amorphous Ga-Zn oxide (Ga:Zn = 1:5), Zn atom (bonded to 4 O; 3.61 Å from the defect) at an O vacancy (charge +2; the missing O was bonded to 4 Zn; nearest metals Zn at 1.9 Å, Zn at 2.4 Å, Zn at 2.7 Å, Zn at 2.8 Å and Ga at 3.1 Å) by LAK on r2SCAN geometries (remark: such values missed their lab check; a learned potential made the glass; includes a lasting rearrangement of the glass) → quadrupole coupling C_Q of ⁶⁷Zn -19.7 MHz
(111) surface of TiN with a full oxygen overlayer where the next nitrogen layer would lie and hydrogen on every third oxygen atom, surface Ti atom (bonded to 2 O and 3 N, and to O of the adsorbate; 1.1 Å below the adsorbate-free surface's top heavy atom; one of 3 alike) beside reacted butanal (turned into C4H9O2 (with OH from the slab, on Ti)), coverage 1.08 per nm² by r2SCAN ΔSCF on r2SCAN+rVV10 geometries (remark: its lab check passed, but had no case like this; an idealized termination; other products may be lower) → core-level Ti 2p3/2 binding-energy shift (relative to the substrate's own line) 0.26 eV, initial-state part of the Ti 2p3/2 shift (relative to the substrate's own line) 0.39 eV, final-state (screening) part of the Ti 2p3/2 shift (relative to the substrate's own line) -0.13 eV
free-standing ZrO$_{2}$ slab (parent phase: tetragonal P42/nmc, orientation: (100), cation layers: 8), indexed on a 3.6 × 3.6 × 5.2 Å cell, in-plane lattice relaxed, with areas as cut, bare by r2SCAN+rVV10 (remark: not checked against measurements; the film left that phase as it relaxed, and what it became depends on the search) → mean bond length in cation layer 1 (counted from the surface, mean of both faces) 2.116 Å, mean bond length in cation layer 2 (counted from the surface, mean of both faces) 2.145 Å, mean bond length in cation layer 3 (counted from the surface, mean of both faces) 2.130 Å, mean bond length in cation layer 4 (counted from the surface, mean of both faces) 2.135 Å
a shorted capacitor of tetragonal (P4mm) BaTiO3 (001) between Co-ended CoAl(001) electrodes, 17 cation planes thick, ending in TiO2, CsCl-type CoAl strained to fit the film, abrupt single-domain model by RPBE on r2SCAN+rVV10 geometries (remark: not checked against measurements; carriers spilled into the film in r2SCAN+rVV10, so barriers and fields reflect a pinned band edge, not the interface) → out-of-plane electric field in the film (negative if it opposes the polarization) -1.9 MV/cm